First-principles data

At the PBE0-D3(BJ)//ωB97X-D3(BJ) level, the gas-phase ion-pair formation e⁻ + InH3(NMe3) → InH3⁻ + NMe3⁺ + e⁻ (remark: not checked against measurements) shows a thermochemical threshold at 0 K of 7.86 eV.
At the CCSD(T)//ωB97X-D3(BJ) level, the capture of a free electron by vapor-phase Co(CO)(NO)(OH2) with dissociation to Co(CO)(OH2)⁻ + NO (remark: not checked against measurements; some of this molecule's thresholds have a large triples correction; a ground state's spin is unsure) shows a thermochemical threshold at 0 K of 1.26 eV.